Computed values

Mg3La3Pt2Pd [P-62m], (10-10) surface, 13.2 Å film
functional: PBEsol
surface energy: 1.11 J/m2

uranium ruthenium boride URuB<sub>4</sub> [Cmmm], (010)-oriented surface, slab thickness = 4.7 Å
functional: HSE06
remark: doubtful: it includes the strain energy of another functional's geometry
surface energy: 3.10 J/m2

strontium ruthenium lead oxide SrRuPb<sub>2</sub>O<sub>6</sub> [P2<sub>1</sub>/c], (001)-oriented surface, slab thickness = 12.4 Å
functional: SevenNet-l3i5 (machine-learned potential)
surface energy: 0.48 J/m2

SrRhSn [P4/nmm], (100) surface, 11.2 Å film
functional: r2SCAN
surface energy: 0.71 J/m2

gold tin antimonide Au<sub>2</sub>SnSb [R-3m], (11-20)-oriented surface, slab thickness = 6.1 Å
functional: HSE06
remark: doubtful: it includes the strain energy of another functional's geometry
surface energy: 0.56 J/m2

lanthanum cobalt aluminum silicide La<sub>3</sub>CoAl<sub>3</sub>Si<sub>2</sub> [P-62m], (10-10)-oriented surface, slab thickness = 6.1 Å
functional: HSE06
remark: doubtful: it includes the strain energy of another functional's geometry
surface energy: 1.17 J/m2

VWRu intermetallic [P4/nmm], (100)-oriented surface, slab thickness = 7.6 Å
functional: r2SCAN
surface energy: 3.29 J/m2

YbHgSn [P63mc], (11-20) surface, 9.6 Å film
functional: HSEsol
remark: doubtful: it includes the strain energy of another functional's geometry
surface energy: 0.97 J/m2

LaNiGe [P4/nmm], (100) surface, 6.3 Å film
functional: mBEEF
remark: doubtful: it includes the strain energy of another functional's geometry
surface energy: 1.02 J/m2

MnCu<sub>2</sub>Zn<sub>6</sub> intermetallic [C2/m], (010)-oriented surface, slab thickness = 5.7 Å
functional: HSE06
remark: not the ground state; doubtful: it includes the strain energy of another functional's geometry
surface energy: 1.08 J/m2

GeO<sub>2</sub> [C2/m], (100)-oriented surface, slab thickness = 13.7 Å
functional: rigid-ion Morse (force field)
surface energy: 1.43 J/m2

Ag2Al [C2/c], (100) surface, 14.2 Å film
functional: PBEsol
surface energy: 1.22 J/m2

CoAsS [Pca21], (010) surface, 11.0 Å film
functional: MACE-MPA-0 (machine-learned potential)
surface energy: 1.21 J/m2

Zr2NiS4 [Cm], (010) surface, 5.5 Å film
functional: r2SCAN
surface energy: 1.06 J/m2

InNiSb [F-43m], (110) surface, 10.9 Å film
functional: PBEsol
surface energy: 0.74 J/m2

lanthanum aluminum silicide La<sub>2</sub>AlSi [P2<sub>1</sub>/m], (100)-oriented surface, slab thickness = 5.8 Å
functional: HSE06
remark: doubtful: it includes the strain energy of another functional's geometry
surface energy: 1.10 J/m2

Pd2Au8Ag [C2/m], (001) surface, 12.3 Å film
functional: HSE06
remark: doubtful: it includes the strain energy of another functional's geometry
surface energy: 1.22 J/m2

rubidium thallium sulfide RbTlS [C2/m], (110)-oriented surface, slab thickness = 8.4 Å
functional: PET-OMat-S+D3(BJ) (machine-learned potential)
surface energy: 0.27 J/m2

CaMg<sub>2</sub>Zn<sub>9</sub> intermetallic [C2/m], (100)-oriented surface, slab thickness = 4.2 Å
functional: HSEsol
remark: doubtful: it includes the strain energy of another functional's geometry
surface energy: 1.08 J/m2

Al<sub>3</sub>PAsSb [C222<sub>1</sub>], (100)-oriented surface, slab thickness = 8.7 Å
functional: r2SCAN+D3(BJ)
remark: doubtful: it includes the strain energy of another functional's geometry
surface energy: 1.36 J/m2

FrSeO<sub>2</sub>F [P2<sub>1</sub>/m], (010)-oriented surface, slab thickness = 16.5 Å
functional: HSE06
surface energy: 0.16 J/m2

K2MoO2S2 [C2/c], (001) surface, 12.3 Å film
functional: r2SCAN
surface energy: 0.17 J/m2

In2Al2BAs5 [R3m], (11-20) surface, 8.0 Å film
functional: TM
remark: doubtful: it includes the strain energy of another functional's geometry
surface energy: 0.46 J/m2

TiPtGa [P63/mmc], (11-20) surface, 4.4 Å film
functional: TM
remark: doubtful: it includes the strain energy of another functional's geometry
surface energy: 2.02 J/m2